rhombohedral strontium hexafluorozirconate [R-3m] was studied in r2SCAN meta-GGA, where its field gradient Vzz (Sr) equals 7.53 ×10²¹ V/m², its field gradient's asymmetry (Sr) equals 0.00, its quadrupole coupling size (Sr) equals 55.5 MHz, its highest NQR line (Sr) equals 9.25 MHz, its field gradient Vzz (Zr) equals -7.02 ×10²¹ V/m² and its field gradient's asymmetry (Zr) equals 0.00.
Within r2SCAN meta-GGA, VNi2Ru [P4/mmm] is found to have an electrons per atom (filled shells, V 3d) of 3.9, a band centre from the Fermi level (filled shells, V 3d) of -2.72 eV, an electrons per atom (filled shells, Ni 3d) of 8.8, a band centre from the Fermi level (filled shells, Ni 3d) of -2.40 eV, an electrons per atom (filled shells, Ru 4d) of 7.4 and a band centre from the Fermi level (filled shells, Ru 4d) of -3.19 eV.
C17H12Cl2N2O2Pb [P-1] was studied in r2SCAN+rVV10, where its nearest neighbours (Pb–O) equals 2.47 Å.
Within HSE06 hybrid DFT, monoclinic BaCaCrF$_{7}$ [P2/c] is found to have a computed least direct gap of 5.94 eV.
Within r2SCAN+rVV10, hexagonal K$_{6}$TaAs$_{4}$ [P6$_{3}$mc] is found to have a formation energy of -0.61 eV/atom.
tetragonal CsTlPo$_{2}$ [I4/mcm] was studied in r2SCAN+rVV10, where its electrons per atom (filled shells, Cs 5p) equals 6.0, its band centre from the valence band top (filled shells, Cs 5p) equals -8.56 eV, its electrons per atom (filled shells, Tl 6s) equals 1.4, its band centre from the valence band top (filled shells, Tl 6s) equals -5.89 eV, its electrons per atom (filled shells, Tl 6p) equals 1.6 and its band centre from the valence band top (filled shells, Tl 6p) equals -3.50 eV.
MgGaAl4 [Cmmm] was studied in r2SCAN meta-GGA, where its interband ε2 (0.5 eV) equals 164, its interband ε2 (0.75 eV) equals 94, its interband ε2 (1 eV) equals 68, its interband ε2 (1.25 eV) equals 43, its interband ε2 (1.5 eV) equals 38 and its interband ε2 (2 eV) equals 33.
hexagonal CaCo$_{2}$Ga [P6$_{3}$/mmc] was studied in r2SCAN meta-GGA, where its plasma frequency equals 4.69 eV, its rms Fermi velocity equals 6.71 ×10⁵ m/s, its resistivity times mean free path equals 16.7 ×10⁻¹⁶ Ω m², its lowest plasma frequency equals 1.04 eV, its highest plasma frequency equals 5.69 eV and its resistivity times mean free path along best axis equals 11.5 ×10⁻¹⁶ Ω m².
orthorhombic TiPt$_{4}$Al$_{3}$ [Pmma] was studied in r2SCAN meta-GGA, where its reflectance (450 nm) equals 49 %, its reflectance (550 nm) equals 52 %, its reflectance (633 nm) equals 53 % and its reflectance (650 nm) equals 54 %.
La3CoSn [Pm-3m] was studied in r2SCAN meta-GGA, where its nearest neighbours (La–Co) equals 2.64 Å and its nearest neighbours (La–Sn) equals 3.74 Å.
tetragonal CaLaCuAl$_{7}$ [P4mm] was studied in r2SCAN meta-GGA, where its permittivity at 633 nm (ε1) equals 0.01 and its permittivity at 633 nm (ε2) equals 33.
Within r2SCAN meta-GGA, hexagonal LaSc$_{2}$Zn$_{6}$ [P6/mmm] is found to have a quadrupole coupling size (Sc) of 11.7 MHz, a highest NQR line (Sc) of 2.51 MHz, a field gradient Vzz (Zn) of 6.70 ×10²¹ V/m², a field gradient's asymmetry (Zn) of 0.07, a quadrupole coupling size (Zn) of 19.8 MHz and a highest NQR line (Zn) of 5.92 MHz.